Calculated properties

Lu3MgN5Zr in Cm, no. 8; r²SCAN; B0: 184 GPa
Ba2BiFe4KO10 in P63mc, no. 186; r²SCAN; maximum local magnetic moment: 3.67 Bohr magnetons; μ0M: 0.00 T; energetic preference for ferromagnetism over the lowest-lying alternative ordering: -466 meV per magnetic atom